Al5N6Y [#10] was studied in PBE, where its conduction-band effective mass equals 0.44 m_e.

MgZnHg2Te4 [I-4] was studied in PBE, where its conduction-band effective mass equals 0.05 m_e.

As3Li4PZn4 [#215] was studied in PBEsol, where its conduction-band effective mass equals 0.08 m_e.

Within PBEsol, AlInO6Sc2 [#146] is found to have a conduction-band effective mass of 0.46 m_e.

A freestanding sheet of Hf2S10Ti2Zr [#5] (1 layer thick) was studied in rev-vdW-DF2 (remark: doubtful), where its conduction-band effective mass equals 0.50 m_e.

Within PBE, Al6As5P [#8] (remark: doubtful) is found to have a conduction-band effective mass of 0.32 m_e.

Within PBE, CaPbS2 [#166] is found to have a conduction-band effective mass of 0.27 m_e.

Within LDA, MoAsF [R3m] is found to have a conduction-band effective mass of 0.84 m_e.

Within PBE+D4, a sheet of Bi3SbTe6 [Cm] (2 layers) is found to have a conduction-band effective mass of 0.09 m_e.

Within r²SCAN+D4, AlInS3 [#8] (remark: doubtful) is found to have a conduction-band effective mass of 0.41 m_e.

Fe2HfMoSb2 [#160] was studied in RPBE+U, where its conduction-band effective mass equals 0.43 m_e.

Within LDA, a freestanding sheet of m-GaTe (1 layer thick) is found to have a conduction-band effective mass of 0.28 m_e.